Calculated properties

According to r2SCAN+rVV10, a film of ZrSi₂(010) on HfB₁₂(100) has an ideal work of separation of 3.71 J m⁻², a shortest interatomic distance across the interface of 2.08 Å and a contact potential difference (CPD) of -0.539 eV.
According to r2SCAN+rVV10, a film of SiC(110) (F4̄3m) on GeSe(001) has an ideal work of separation of 1.25 J m⁻², a shortest interatomic distance across the interface of 2.03 Å and a dipole-induced potential shift at the interface of 0.882 eV.
According to r2SCAN+rVV10, a film of LiB₃O₅(210) on hexagonal GaN(112̄0) has an ideal work of separation of 1.10 J m⁻², a shortest interatomic distance across the interface of 1.45 Å and a dipole-induced potential shift at the interface of 0.137 eV.
According to r2SCAN+rVV10, a film of ScGe₂(010) on MgTe(112̄0) (remark: this method failed a lab check: work of separation) has an ideal work of separation of 0.878 J m⁻².
At the r2SCAN+rVV10 level, a film of TiW(110) [bcc (110)] on La₂O₂Te(103) (remark: this method failed a lab check: work of separation) shows an ideal work of separation of 1.74 J m⁻².
At the r2SCAN+rVV10 level, Fm-3m ZrN(100) on Pmn21 Te2SO7(010) (remark: this method failed a lab check: work of separation) shows an ideal work of separation of 1.07 J m⁻².
At the r2SCAN+rVV10 level, a film of hexagonal C(0001) on YVO₄(100) (remark: this method failed a lab check: work of separation) shows an ideal work of separation of 0.297 J m⁻².
According to r2SCAN+rVV10, a film of Ru₂Si(001) on Zr₂Si(101), lattice match 3 has an ideal work of separation of 4.22 J m⁻², a shortest interatomic distance across the interface of 2.37 Å and a contact potential difference (CPD) of 1.37 eV.
According to r2SCAN+rVV10, a film of Li(100) on PrCd(100) has an ideal work of separation of 1.49 J m⁻², a shortest interatomic distance across the interface of 2.62 Å and a contact potential difference (CPD) of -0.860 eV.
At the r2SCAN+rVV10 level, a film of Cu₃Sn(001) on ZrSi₂(021) shows an ideal work of separation of 1.92 J m⁻², a shortest interatomic distance across the interface of 2.37 Å and a contact potential difference (CPD) of -0.256 eV.
At the r2SCAN+rVV10 level, a film of InGaO₃(101̄0) on BaZnOS(110) shows an ideal work of separation of 1.21 J m⁻², a shortest interatomic distance across the interface of 1.90 Å and a dipole-induced potential shift at the interface of 0.597 eV.
At the r2SCAN+rVV10 level, a film of LaRh(010) on BeO₂H₂(001) (remark: this method failed a lab check: work of separation) shows an ideal work of separation of 0.565 J m⁻².
According to r2SCAN+rVV10, a film of CaSc₂O₄(100) on GaS(0001) has an ideal work of separation of 0.332 J m⁻², a shortest interatomic distance across the interface of 2.92 Å and a dipole-induced potential shift at the interface of -0.0854 eV.
According to r2SCAN+rVV10, P21/m Ta2Se3(10-1) on Fm-3m Au(110), fit 2 has an ideal work of separation of 0.978 J m⁻², a shortest interatomic distance across the interface of 2.59 Å and a contact potential difference (CPD) of -0.424 eV.
At the r2SCAN+rVV10 level, the interface between Ta(110) and ZrO₂(001) (baddeleyite type) (remark: this method failed a lab check: a work of adhesion's change between two substrates) shows an ideal work of separation of 2.56 J m⁻², an adhesion work (no more than twice the surface energy of the metal) of 2.56 J m⁻² and a Young contact angle θY of 96.0 °.
According to r2SCAN+rVV10, a film of hexagonal MoTe₂(0001) on Nb₂O₅(001) has an ideal work of separation of 0.256 J m⁻², a shortest interatomic distance across the interface of 3.11 Å and a dipole-induced potential shift at the interface of -0.335 eV.